Al2 As1 P1 in R3m, no. 160, (11-20) face, slab thickness = 9.9 Å | DFT-PBE | VBM depth below vacuum: 5.59 eV
B6 Mg2 Mn1 in C2/m, no. 12, (001) face, slab thickness = 18.4 Å | DFT-PBEsol | nearest-neighbor distance averaged over all atoms: 1.915 angstrom | geometric slab thickness excluding atomic radii: 16.62 angstrom | shortest interatomic distance: 1.618 angstrom
O2 Ti1 in Pnma, no. 62, (001) face, slab thickness = 18.0 Å | DFT-PBEsol | CBM depth below vacuum: 3.98 eV [experiment: O2 Ti1 (phase not stated): electron affinity 4.1 eV]
As2 O6 Pb1 in P-31m, no. 162 | DFT-PBE | lattice parameter along the a axis: 4.980 angstrom | unit-cell parameter c: 5.558 angstrom | mass density: 6.302 g/cm3 | nearest-neighbor distance averaged over all atoms: 1.954 angstrom | shortest interatomic distance: 1.876 angstrom [experiment: a = 4.87, c = 5.49 Å (PbSb2O6 type), density 6.42 g/cm³ (288 K)]
Ta2TiVSi8 in Cm | DFT-PBEsol | mean density of states in a window of roughly ±0.4 eV centred on EF: 0.473 states/eV per atom
In1 S1 in P63/mmc, no. 194 | r²SCAN+D3(BJ) | hole eff. mass (directional harmonic avg.): 0.352 mₑ
Hf4CN3 in Cmmm | DFT-PBEsol | mean density of states in a window of roughly ±0.4 eV centred on EF: 0.250 states/eV per atom
Cu3 Ni2 in Immm, no. 71 | EAM (force field) | B0: 154 GPa
Ir1 La1 P1 in I41md, no. 109, (110) face, slab thickness = 8.7 Å | DFT-r2SCAN | mean density of states in a window of roughly ±0.2 eV centred on EF: 0.501 states/eV per atom
Hf1 O4 V1 in P21, no. 4, (001) face, slab thickness = 9.9 Å | DFT-r2SCAN | CBM depth below vacuum: 2.82 eV
beta-GaSe in P63/mmc, sheet, 2 layers | PBE+D3(BJ) | energy of cleavage: 0.30 J/m^2
Ge1 Pd2 Si1 in P21, no. 4 | PET-MAD-S 1.6 (machine-learned potential) | shear modulus (VRH average): 17.17 GPa | Young's modulus (Voigt–Reuss–Hill average): 47.48 GPa
In4GaP5 in R3m | PET-OMat-S (machine-learned potential) (remark: without LO-TO splitting) | highest optical phonon frequency at Γ: 344 cm-1
zinc-blende SiC, (110) face, 7.7 Å layer with hydrogen surface passivation | DFT-PBE | z_max − z_min of the non-H nuclei in the slab: 6.160 angstrom | smallest separation between two non-hydrogen atoms: 1.874 angstrom
Hf2 S8 Ti1 Zr1 in C2/m, no. 12, atomically thin sheet, 1 monolayer | PBE+D3(BJ) | E_form: -1.51 eV/atom
Ge5 N8 Sn1 in Pm, no. 6, neutral vacant germanium site (Va_{Ge}) (site 1 of 5), cell size N_atoms = 28 | HSE03 | calculated energy gap between occupied and unoccupied states: 0.673 eV | total magnetization of the cell: 4 μ_B | maximum atom-resolved spin moment: 0.675 μ_B
C5 Ti8 in R-3m, no. 166, neutral vacant carbon site (Va_{C}) (site 3 of 3), 26-atom supercell, Ti-rich conditions | DFT-r2SCAN | formation energy E_f: 0.02 eV
Ir1 Ni1 Pt2 Si4 in Pm, no. 6 | DFT-PBEsol | average volume per atom: 13.9 A^3/atom
Co2 Fe3 Ni1 in P4/mmm, no. 123, neutral cobalt-on-nickel antisite defect (Co_{Ni}), 24-atom simulation cell, with respect to the elemental phases | MACE-MPA-0 (machine-learned potential) | formation energy E_f: -0.29 eV
Pt1 Se6 Sn1 Ti1 in Cm, no. 8, atomically thin sheet, thickness of 2 layers | DFT-PBE | CBM depth below vacuum: 4.87 eV
Ag3 Cs1 S2 in C2/m, no. 12, (100) face, slab thickness = 21.9 Å | DFT-PBEsol | specific surface energy: 0.48 J/m^2
N3 Nb1 Ta2 in P-62m, no. 189, (10-10) face, slab thickness = 4.4 Å | DFT-PBE | workfunction: 4.23 eV
Mg2 N4 Si1 Sn1 in I-4, no. 82, (100) face, slab thickness = 11.8 Å | DFT (LDA) (remark: doubtful: it includes the strain energy of another functional's geometry) | specific surface energy: 3.16 J/m^2
Mo1 Si6 W2 in C2/m, no. 12 | DFT-PBEsol | mean density of states in a window of roughly ±0.4 eV centred on EF: 0.125 states/eV per atom
Ge1 O4 Sn1 in Pmn21, no. 31, neutral vacant oxygen site (Va_{O}) (next to 3 Ge), cell size N_atoms = 24 | DFT-PBEsol | average outward movement of the atoms coordinating the defect site: -0.002 angstrom | maximum change in position of a host atom: 0.165 angstrom
S1 Se1 Ti1, atomically thin sheet | GFN1-xTB (tight binding) (remark: doubtful: the cell and its end members may not have kept one structure) | mixing enthalpy ΔH_mix with respect to TiS2 and TiSe2 in the same 2D structure: -27.26 meV per atom
BeFeCoSi in F-43m | SevenNet-0 (machine-learned potential) (remark: without LO-TO splitting) | highest optical phonon frequency at Γ: 440 cm-1
wurtzite GaN in P63mc, no. 186, (10-10) face, slab thickness = 11.2 Å | PBE+D3 (remark: doubtful: it includes the strain energy of another functional's geometry) | specific surface energy: 1.92 J/m^2
Ca1 In2 in Cmcm, no. 63, biaxially strained by +1% in the (10-10) plane | DFT (LDA) | mean density of states in a window of roughly ±0.4 eV centred on EF: 0.188 states/eV per atom
cuprite Cu2O, nitrogen at the oxygen position (N_{O}), substitution level 1/8 | DFT-PBEsol | substitutional energy: 2.33 eV
Se1 Sn2 Te1 in R-3m, no. 166, arsenic at the selenium position (As_{Se}), x_As = 14.3% | DFT-PBEsol | lattice parameter along the a axis: 4.312 angstrom | unit-cell parameter c: 21.25 angstrom | ⟨d⟩ from the doped site to its 6 NNs: 2.894 angstrom | ΔV/V (per-atom volumes): -0.305 %
Ge1 S1 in R3m, no. 160, neutral vacant sulfur site (Va_{S}), cell size N_atoms = 32 | optB86b-vdW | calculated maximum gap around the Fermi energy: 0.343 eV | calculated energy gap between occupied and unoccupied states: 0.343 eV [experiment: undoped Ge1 S1 (orthorhombic, Pnma): band gap 1.65 eV (direct)]